Calculated properties

1. monoclinic Sb6S4Se2Te3 in Cm, No. 8, two-dimensional (2D) nanosheet, thickness 1 layer: HLE17 hole mass (harmonic mean over directions) 0.593 m_e